First-principles data

Within one-shot HSE06 on r2SCAN+rVV10 orbitals and geometries, a free-standing (001) slab of tetragonal (P42/nmc) ZrO2 with 6 cation layers (indexing cell 3.6 Å × 3.6 Å × 5.2 Å, O-to-NH substitution density of 1 per 26 Å² per side) (remark: this method missed its lab check; sensitive to the arrangement of H; the k-mesh can miss a band edge) is found to have an ionisation energy (from the bulk band edge, mean of both faces) of 7.86 eV. Within one-shot HSE06 on r2SCAN+rVV10 orbitals and geometries, a free-standing (110) slab of tetragonal (P42/nmc) Hf0.5Zr0.5O2 with 6 cation layers (indexing cell: 3.6 × 3.6 × 5.2 Å, cation order: alternating Hf/Zr planes, H2O coverage: 4 per 26 Å² cell on each face) (remark: this method missed its lab check; some molecules are loosely bound and turn easily; sensitive to the arrangement of H; the k-mesh can miss a band edge) is found to have an ionisation energy (from the bulk band edge, mean of both faces) of 7.41 eV. an unsupported 6-cation-layer HfO2 (010) slab cleaved from the monoclinic P21/c phase (pristine surfaces, ε_biaxial = -3%) was studied in HSE06 on r2SCAN+rVV10 geometries (remark: this method missed its lab check; the k-mesh can miss a band edge), where its ionisation energy (from the bulk band edge, mean of both faces) equals 9.24 eV.